Computed values

compound; symmetry; theory; result
rhombohedral La₂PtAl₃; R3̄m; HSEsol; theoretical E_gap 0.00 eV
tetragonal BaYSb; P4/nmm; r²SCAN; "density of states N(E) averaged over approximately E_F ± 0.2 eV 0.867 states/eV per atom; Hill-averaged shear modulus G_H 18.23 GPa; Hill-averaged Young's modulus 44.94 GPa; C11 68.30 GPa; C12 26.92 GPa; C13 13.20 GPa"
Ba2Y2AgAuSe2Te4; Amm2; PBEsol; lowest optical phonon frequency at Γ (imaginary shown as negative) 17.74 1/cm
NbWPt2; Pmmm; SCAN; "density of states N(E) averaged over approximately E_F ± 0.2 eV 0.671 states/eV per atom; mean Fermi speed 4.035 10⁵ m/s"